Simulation summary

When the etch step (*O)GeF3 + H2O(g) → *OH + GeF3(OH)(g) (H2O breaking the last Ge-O back bond; once the site has reacted with 2 HF; Ge in place of the reacting Si atom; the site also has a dative bond to *OH) on low-cristobalite SiO2(101) carrying 4.9 single silanol (≡Si–OH) sites per nm² (1.63 nm² supercell) is calculated with r²SCAN+rVV10 (remark: not checked against measurements), the adsorption energy ΔE_ads of the unreacted species (more negative = more strongly bound) is -1.00 eV, the reaction energy from separated reactants to separated products is 0.29 eV, the reaction energy E_rxn (separated reactants to separated products, best of the sites sampled) is 0.16 eV, the final-state energy relative to the separated reactants (products still adsorbed) is -0.64 eV and the desorption energy of the gas-phase product is 0.93 eV.
We ran HSE06-D3(BJ)//r²SCAN+rVV10 with a ωB97M-V cluster correction on the reaction Si-H* + Sn(NMe2)4 → Si-Sn(NMe2)3* + HNMe2 (ligand exchange on a hydrogen-ended surface) on H-saturated Si(100)-(2×1) dimer surface, one H per dimer atom (surface cell area 1.18 nm²) (remark: not checked against measurements) and found that its E_ads of the unreacted molecule (negative = bound) is -0.77 eV, its reaction energy from separated reactants to separated products is -0.97 eV, its reaction energy excluding product desorption (separated reactants to adsorbed products) is -1.37 eV and its desorption energy of the gaseous product is 0.40 eV.